Computed values

compound  space group  theory  remark  calculated smallest direct gap [eV]
K3SbO3  No. 217  HSE06@PBE  -  4.147
BiSb3Se2Te4  No. 8  HSE06@PBE  doubtful: the gap is so narrow that the bands may be crossed or inverted  0.079